Simulation summary

Crystal & Case & Theory & Remark & Quadrupole coupling constant C_Q of ¹¹⁵In [MHz] \\
\hline
amorphous InGaZnO4 of low density (5.53 g/cm³) & In atom (bonded to 5 O; 3.79 Å from the defect) at an O vacancy holding two H (charge 0; as two H on metals; the missing O was bonded to 1 Ga and 2 Zn; nearest metals Zn at 1.7 Å, Ga at 2.2 Å, Zn at 2.6 Å, Zn at 3.3 Å and Ga at 3.7 Å) & HSE06 on r²SCAN geometries & such values missed their lab check, which had only other elements; a learned potential made the glass; includes a lasting rearrangement of the glass & -197 \\